DFT results

Crystal, Space group, System, Theory, Result
Rb₂LiCrI₆, "P-3m1, No. 164", -2.25% biaxial (0001) strain at constant perpendicular cell length, DFT (r2SCAN), highest spin magnetic moment among all atomic sites 2.906 μ_B
MoCo₃Si₂, "P4/mmm, No. 123", -, SevenNet-l3i5 (machine-learned potential), minimum optical phonon frequency ω_min at the Γ point (imaginary modes negative) 90.83 cm⁻¹